First-principles data

According to transition-state theory on ωB97M-V//r²SCAN+rVV10, the reaction O-H* + Ru(tmm)(CO)3 → O-Ru(CO)3(tmm·H)* (Ru(tmm)(CO)3 = tricarbonyl(trimethylenemethane)ruthenium) at a full inhibitor layer of (dimethylamino)trimethylsilane (bound by SiMe3(NMe2) + H* → SiC3H9* + C2H7N; 2.5 per nm²), less one molecule per cell, on SiO2(101) (α-cristobalite, 4.9 single SiOH/nm²) (supercell area 1.63 nm², p_gas = 10 Pa) (remark: not checked against measurements; the product can fall back, so it assumes a further step that takes 1 s; with estimated vibrations) has a log10 of the net rate per site in s⁻¹, ignoring competing reactions (150 °C) of -9.3, a log10 of the net rate per site in s⁻¹, ignoring competing reactions (250 °C) of -7.9 and a log10 of the net rate per site in s⁻¹, ignoring competing reactions (350 °C) of -8.4.
At the transition-state theory on r²SCAN+rVV10 level, the reaction [C6H6N]* + LaCp3 → C5H5* + [C6H6N]La(C5H5)2 (LaCp3 = tris(cyclopentadienyl)lanthanum) at a full inhibitor layer of aniline (bound by aniline + OH* → C6H6N* + H2O; 4.2 per nm²) on amorphous HfO2 with 6.7×10¹⁴ OH/cm² (supercell area 1.19 nm², p_gas = 10 Pa) (remark: not checked against measurements; from a constrained structure, not a true saddle; one patch of a glass that a learned potential made; the constraint may raise the top; with estimated vibrations) shows a log10 of the net rate per site in s⁻¹, ignoring competing reactions (150 °C) of -18.7, a log10 of the net rate per site in s⁻¹, ignoring competing reactions (250 °C) of -15.5 and a log10 of the net rate per site in s⁻¹, ignoring competing reactions (350 °C) of -13.3.
According to transition-state theory on r²SCAN+rVV10, the reaction HfI4 → HfI3* + I* at a full inhibitor layer of butanethiol (bound by BuSH → C4H9S* + ½ H2; 6.1 per nm²), less one molecule per cell, on clean (110) facet of W (supercell area 1.48 nm², p_gas = 10 Pa) (remark: not checked against measurements; from a constrained structure, not a true saddle; the inhibitors move aside, over an unknown barrier; the product can fall back, so it assumes a further step that takes 1 s; the reference layer relaxed to a lower form; the top may be a constrained point on the way into the layer; with estimated vibrations) has a log10 of the net rate per site in s⁻¹, ignoring competing reactions (150 °C) of -19.8, a log10 of the net rate per site in s⁻¹, ignoring competing reactions (250 °C) of -16.3 and a log10 of the net rate per site in s⁻¹, ignoring competing reactions (350 °C) of -14.8.
At the transition-state theory on r²SCAN+rVV10 level, the reaction Ru(tmm)(CO)3 → Ru(tmm)(CO)2* + CO* (Ru(tmm)(CO)3 = tricarbonyl(trimethylenemethane)ruthenium) at a full inhibitor layer of imidazole (bound by imidazole → C3H3N2* + ½ H2; 6.1 per nm²), less one molecule per cell, on bare Cu(111) (1.48 nm² cell, gas at 10 Pa) (remark: not checked against measurements; a surface atom is drawn up, over an unknown barrier; an unconfirmed saddle; the product can fall back, so it assumes a further step that takes 1 s; with estimated vibrations) shows a log10 of the net rate per site in s⁻¹, ignoring competing reactions (150 °C) of -28.0, a log10 of the net rate per site in s⁻¹, ignoring competing reactions (250 °C) of -25.2 and a log10 of the net rate per site in s⁻¹, ignoring competing reactions (350 °C) of -23.2.
According to transition-state theory on rev-vdW-DF2//r²SCAN+rVV10, the reaction Mo(NMe2)3* + H2 → MoH(NMe2)2* + HNMe2 on TiN(111), with a full layer of O in the places of the next N, and H on one O in three, carrying the product of O-H* + Mo(NMe2)4 → O-Mo(NMe2)3* + HNMe2 (0.93 nm² cell, gas at 10 Pa) (remark: not checked against measurements; the precursor's own reaction is doubtful) has a log10 of the net rate per site in s⁻¹, ignoring competing reactions (150 °C) of -16.1, a log10 of the net rate per site in s⁻¹, ignoring competing reactions (250 °C) of -12.5, a log10 of the net rate per site in s⁻¹, ignoring competing reactions (350 °C) of -10.0 and a log10 of the net rate per site in s⁻¹, ignoring competing reactions (450 °C) of -8.2.